Calculated properties

Within transition-state theory on r2SCAN+rVV10 (no better than guessing on published processes), the initial uptake of bis(cyclopentadienyl)ruthenium with no inhibitor on bare WC(0001), ending in W versus amorphous SiO2 with 4.1 OH per nm² (precursor at 10 Pa) (remark: this method missed its lab check on sticking probabilities; first steps on ideal surfaces, not a film's selectivity; one patch of a glass that a learned potential made; the slab has a lower form; this approach missed its lab check on selectivity; uptake on WC(0001) may be too high) is found to have a log10 of the uptake rate on WC(0001) over that on SiO2 (150 °C) of 18.2, a log10 of the uptake rate on WC(0001) over that on SiO2 (250 °C) of 14.6 and a log10 of the uptake rate on WC(0001) over that on SiO2 (350 °C) of 12.2.